r2SCAN+rVV10 gives an Ia-3 Dy2O3 (110)/F-43m CdSe (110) stack a work of separation of 0.68 J/m2, a shortest nearest-neighbor distance across the interface of 2.20 Å and an interface dipole potential step ΔV of -1.43 eV.

r2SCAN+rVV10 predicts that a P4/nmm TaMoN (001)/P-4m2 CdZnTe2 (001) [zincblende (100)] stack (remark: this method failed a lab check: work of separation) has a work of separation of 0.97 J/m2.